According to DFT (r2SCAN), interstitial Ta in α-Al2O3 (space group R-3c) (in the lowest form on its migration path) (remark: a rival form or path lies close; the supercell may bias an open shell's anisotropy; not checked against measurements) has a lowest principal value of the force dipole tensor at defect charge q = +2, Fermi level at the top of the valence band (positive when it dilates the crystal) of 30.2 eV, an elastic dipole tensor, middle principal component, q = +2, EF at VBM, positive if the defect expands the lattice of 33.1 eV and a largest elastic dipole eigenvalue at charge +2, Fermi energy at the valence-band maximum (positive if the lattice expands) of 50.0 eV.
At the DD-r²SCAN level, a complex of magnesium replacing hafnium and titanium replacing hafnium (Mg_Hf–Ti_Hf) in ordered Hf0.5Zr0.5O2 (space group #7) (ordered phase of the alloy, minimum-energy defect configuration at each q) (remark: not checked against measurements) shows a lowest principal value of the force dipole tensor at defect charge q = -2, Fermi level at the top of the valence band (positive when it dilates the crystal) of -5.1 eV, an elastic dipole tensor, middle principal component, q = -2, EF at VBM, positive if the defect expands the lattice of 0.3 eV and a largest elastic dipole eigenvalue at charge -2, Fermi energy at the valence-band maximum (positive if the lattice expands) of 1.1 eV.
At the DD-r²SCAN level, a sulfur substitutional (S_Ge) in α-germanium (most stable geometry for each charge state) shows an algebraically smallest eigenvalue of Pij, the elastic dipole tensor, in the 0 charge state (positive if the crystal expands) of -2.8 eV, an intermediate eigenvalue of the elastic dipole tensor in charge state 0 (positive for lattice expansion) of -2.8 eV and a highest principal component of the elastic dipole tensor, P_max (charge state 0, positive for expansion of the host) of 10.1 eV.
According to hybrid DFT (HSE06), a complex of aluminum replacing yttrium and nitrogen replacing oxygen (Al_Y–N_O) in cubic yttria (space group #206) (most stable geometry for each charge state) (remark: the supercell may bias an open shell's anisotropy; not checked against measurements) has an algebraically smallest eigenvalue of Pij, the elastic dipole tensor, in the 0 charge state (positive if the crystal expands) of -11.8 eV, an intermediate eigenvalue of the elastic dipole tensor in charge state 0 (positive for lattice expansion) of -9.2 eV and a highest principal component of the elastic dipole tensor, P_max (charge state 0, positive for expansion of the host) of -7.0 eV.
At the hybrid DFT (HSE06) level, a complex of a vacant tellurium site and hydrogen in an interstitial position (Va_Te–H_i) in sphalerite zinc telluride (most stable geometry for each charge state) (remark: not checked against measurements) shows a lowest principal value of the force dipole tensor at defect charge q = +1, Fermi level at the top of the valence band (positive when it dilates the crystal) of -5.3 eV, an elastic dipole tensor, middle principal component, q = +1, EF at VBM, positive if the defect expands the lattice of 2.6 eV and a largest elastic dipole eigenvalue at charge +1, Fermi energy at the valence-band maximum (positive if the lattice expands) of 3.3 eV.
At the DD-r²SCAN level, Ge on Ga's site next to interstitial N in wurtzite GaN (space group P63mc) (in its lowest form at each charge) (remark: not checked against measurements) shows a lowest principal value of the force dipole tensor at defect charge q = +1, Fermi level at the top of the valence band (positive when it dilates the crystal) of 8.5 eV, an elastic dipole tensor, middle principal component, q = +1, EF at VBM, positive if the defect expands the lattice of 13.3 eV and a largest elastic dipole eigenvalue at charge +1, Fermi energy at the valence-band maximum (positive if the lattice expands) of 21.8 eV.
At the DD-r²SCAN level, palladium replacing gallium (Pd_Ga) in CuAu-type In0.5Ga0.5As (ordered phase of the alloy, minimum-energy defect configuration at each q) (remark: the spin is unsure; not checked against measurements) shows a lowest principal value of the force dipole tensor at defect charge q = +1, Fermi level at the top of the valence band (positive when it dilates the crystal) of -5.9 eV, an elastic dipole tensor, middle principal component, q = +1, EF at VBM, positive if the defect expands the lattice of -4.9 eV and a largest elastic dipole eigenvalue at charge +1, Fermi energy at the valence-band maximum (positive if the lattice expands) of 8.3 eV.
According to DFT (r2SCAN), a complex of tin replacing silicon and hydrogen in an interstitial position (Sn_Si–H_i) in α-quartz silica (most stable geometry for each charge state) (remark: depends on the cell's size; not checked against measurements) has a lowest principal value of the force dipole tensor at defect charge q = -1, Fermi level at the top of the valence band (positive when it dilates the crystal) of 5.4 eV, an elastic dipole tensor, middle principal component, q = -1, EF at VBM, positive if the defect expands the lattice of 9.0 eV and a largest elastic dipole eigenvalue at charge -1, Fermi energy at the valence-band maximum (positive if the lattice expands) of 18.0 eV.
According to hybrid DFT (HSE06), a complex of silicon replacing arsenic and lithium in an interstitial position (Si_As–Li_i) in cubic gallium arsenide (most stable geometry for each charge state) has an algebraically smallest eigenvalue of Pij, the elastic dipole tensor, in the 0 charge state (positive if the crystal expands) of 2.6 eV, an intermediate eigenvalue of the elastic dipole tensor in charge state 0 (positive for lattice expansion) of 2.6 eV and a highest principal component of the elastic dipole tensor, P_max (charge state 0, positive for expansion of the host) of 3.2 eV.
At the hybrid DFT (HSE06) level, a complex of selenium replacing silicon and a vacant silicon site (Se_Si–Va_Si) in 3C-silicon carbide (space group #216) (ground-state configuration along the migration path) (remark: not checked against measurements) shows a lowest principal value of the force dipole tensor at defect charge q = +1, Fermi level at the top of the valence band (positive when it dilates the crystal) of -28.0 eV, an elastic dipole tensor, middle principal component, q = +1, EF at VBM, positive if the defect expands the lattice of -2.3 eV and a largest elastic dipole eigenvalue at charge +1, Fermi energy at the valence-band maximum (positive if the lattice expands) of 4.8 eV.
At the DFT (r2SCAN) level, a complex of calcium replacing hafnium and titanium replacing hafnium (Ca_Hf–Ti_Hf) in monoclinic hafnia (space group #14) (most stable geometry for each charge state) (remark: not checked against measurements) shows a lowest principal value of the force dipole tensor at defect charge q = -2, Fermi level at the top of the valence band (positive when it dilates the crystal) of 0.3 eV, an elastic dipole tensor, middle principal component, q = -2, EF at VBM, positive if the defect expands the lattice of 5.0 eV and a largest elastic dipole eigenvalue at charge -2, Fermi energy at the valence-band maximum (positive if the lattice expands) of 13.4 eV.
According to DD-r²SCAN, antimony replacing germanium (Sb_Ge) in argutite (germania) (most stable geometry for each charge state) (remark: not checked against measurements) has a lowest principal value of the force dipole tensor at defect charge q = +1, Fermi level at the top of the valence band (positive when it dilates the crystal) of 9.2 eV, an elastic dipole tensor, middle principal component, q = +1, EF at VBM, positive if the defect expands the lattice of 10.8 eV and a largest elastic dipole eigenvalue at charge +1, Fermi energy at the valence-band maximum (positive if the lattice expands) of 15.0 eV.